Calculated properties

r2SCAN predicts that Si3Ge (P-4m2) with B on 2.08% of the Si sites (7.5×10²⁰ cm⁻³) (ordered alloy, periodic array of neutral dopants, site beside 4 Si, at the undoped r2SCAN lattice, site symmetry -42m) (remark: not checked against measurements; another form is close in energy, and other methods may prefer it) has an average first-shell distance around boron of 2.093 Å, an off-site displacement of the boron atom of 0.00 Å, an average nearest-neighbor distance of the replaced atom in the undoped crystal of 2.362 Å, an average linear lattice strain if the cell were allowed to relax of -0.461 %, an eigenstrain along the c axis of -0.406 % and a fractional change in lattice spacing normal to c if the supercell were relaxed of -0.488 %. LDA on r2SCAN+rVV10 geometries predicts that a wurtzite AlN(0001) thin-film capacitor with its top and bottom Pt(111) electrodes shorted together (film thickness 12 cation planes, face-centered cubic platinum strained in-plane to match the film, atomically sharp interfaces, single-domain state) (remark: the same calculation in HSE06 missed its lab check; an electrode reconstructed) has a Schottky barrier for electrons ΦBn (P away from the contact) of 3.09 eV, a Φn (P pointing toward the interface) of 2.99 eV, a φBp at the interface where P points from the electrode into the film of 1.23 eV and an EF − EV at the interface that the polarisation points towards of 1.33 eV. PBEsol gives a single Rh adatom on Ti(0001) (unreacted with the surface) (remark: the same calculation in r2SCAN+rVV10 missed its lab check; includes a change of the slab's own moment; the program warned about an electronic state; the slab's magnetism may be an artefact) an adatom binding energy Eb, free-atom reference (positive = bound) of 7.66 eV. rev-vdW-DF2//r2SCAN+rVV10 gives the reaction O-H* + Ru(EtCp)2 → O-Ru(EtCp)* + EtCpH (Ru(EtCp)2 = bis(ethylcyclopentadienyl)ruthenium) at a full inhibitor layer of acetic acid (bound by AcOH + OH* → C2H3O2* + H2O; 6.7 per nm²), less one molecule per cell, on amorphous HfO2 with 6.7 OH per nm² (1.19 nm² cell) (remark: not checked against measurements; a surface atom is drawn up, over an unknown barrier; one patch of a glass that a learned potential made; other bonds change too) a reaction energy before product desorption, relative to the separated reactants of 1.37 eV and a net reaction energy with reactants and products at infinite separation of 2.49 eV. ωB97M-V/C-PCM//B3LYP-D4 gives the HF2⁻-induced Si-Si cleavage of Si(OSiH3)3-SiH3 in water (a cluster model of the Si side of the Si/native oxide interface) (3 added explicit waters, c(etchant) = 1 mol/L, along the associative path) (remark: this method missed its lab check) a Gibbs free energy of association of the separated reactants into the reactant complex at 25 °C of 41.5 kJ/mol, a Gibbs free energy of the first transition state (Si-F bond formation) relative to the separated reactants at 25 °C of 47.5 kJ/mol, a ΔG(INT1, adduct) at 25 °C relative to separated reactants of 33.7 kJ/mol, a relative Gibbs energy of TS2 (Si-Si cleavage, 25 °C, separated reactants = 0) of 82.1 kJ/mol, a Gibbs free energy of the second intermediate (bond cleaved, new group on the central atom) relative to the separated reactants at 25 °C of 54.9 kJ/mol and a G(TS3, 2 H transfers) − ΣG(isolated reactants) at 25 °C of 60.7 kJ/mol. transition-state theory on ωB97M-V//r2SCAN+rVV10 gives the reaction OH* + AcOH → OAc* + H2O (AcOH = acetic acid) on β-Si3N4(0001) surface terminated with 6.0 OH nm⁻² and 6.0 NH nm⁻² (in-plane cell area 1.50 nm², pressure of the gas 10 Pa) (remark: r2SCAN+rVV10 missed its lab check on sticking probabilities; the slab has a lower form) an Arrhenius activation energy for reaction from the adsorbed state (250 °C) of 1.85 eV, a log10[k(250 °C)/s⁻¹] for the adsorbed precursor state reacting of -6.4, a log10 of the rate constant of the reverse reaction in s⁻¹ at 250 °C of -1.6 and a log10 of the reaction probability at 250 °C of -16.2. transition-state theory on ωB97M-V//r2SCAN+rVV10 gives the reaction C5H13O3Si* + H2 → C5H14O3Si + H* at a full inhibitor layer of trimethoxy(propyl)silane (bound by Si(nPr)(OMe)3 + H* → SiC5H13O2* + CH4O; 2.0 per nm²) on a-TiO2 (4.1 OH/nm²) (in-plane cell area 1.46 nm², pressure of the gas 10 Pa) (remark: r2SCAN+rVV10 missed its lab check on layers' densities and losses; one patch of a glass that a learned potential made; the loss may only thin the layer; with estimated vibrations) a log10 of net reaction events per site per second at 150 °C, disregarding competing reactions of -21.7, a log10 of net reaction events per site per second at 250 °C, disregarding competing reactions of -16.4, a log10 of net reaction events per site per second at 350 °C, disregarding competing reactions of -13.4 and a log10 of net reaction events per site per second at 450 °C, disregarding competing reactions of -11.3. HSE06 on r2SCAN geometries predicts that an In atom (neighbours O at 2.11, 2.14, 2.31, 2.41 and 2.57 Å; nearest metal Zn at 3.01 Å; 1.86 Å from the defect) with the most spin in its sphere at an O vacancy (charge +1; the missing O was bonded to 2 In, 1 Ga and 1 Zn; nearest metals In at 1.9 Å, Zn at 2.2 Å, In at 2.4 Å, Ga at 2.6 Å and Ga at 3.7 Å) in amorphous In-Ga-Zn-O (In:Ga:Zn = 2:3:1) (remark: a learned potential made the glass; it may ionize in a larger cell; this form is never the stable one in HSE06) has a site-projected s spin magnetisation (PAW sphere) of 0.221 electrons, an atomic p spin population (PAW sphere) of 0.073 electrons and an on-site d spin population (PAW sphere) of 0.002 electrons. HSE06 on r2SCAN geometries gives Ru diffusion by exchange with a vacancy in tantalum aluminum carbide Ta2AlC (#194) (replacing aluminum, with an aluminum-site vacancy as its partner) (remark: not checked against measurements; a hybrid on so coarse a k-mesh is unreliable in a metal; activation energies built on it missed their lab check) a migration barrier within the (001) plane of 1.32 eV and a highest transition-state energy among the impurity hops, referenced to the ground-state impurity–vacancy complex of 1.32 eV. ωB97M-V/C-PCM//B3LYP-D4 gives the H2O2-induced oxidation in water of the In–P linkage in an InCl2(H2O)–PH2 cluster representing InP (3 more waters included explicitly, 1 mol dm⁻³ etchant, oxidation proceeds stepwise) (remark: this method missed its lab check; probably too high, as this functional overestimates saddles with a long O-O bond; includes the metal's uptake of water; the metal may hold too few waters) a Gibbs energy of the third transition state relative to the separated reactants (P-O forms, In-P breaks and O-O breaks, 25 °C) of 93.4 kJ/mol. r2SCAN-D4//ωB97X-D3(BJ) predicts that the gas-phase dissociative ionization e⁻ + Zn(NHMe)2 → Zn(NHMe)⁺ + NHMe + 2 e⁻ (remark: not checked against measurements; a ground state's spin is unsure) has a thermodynamic threshold (T = 0 K) of 10.69 eV. RPBE on r2SCAN geometries predicts that the I2 basal stacking fault on (0001) in an hcp Ru0.833Mo0.167 random solid solution (no segregation) (remark: the same calculation in r2SCAN missed its lab check) has a fault energy of 484 mJ/m².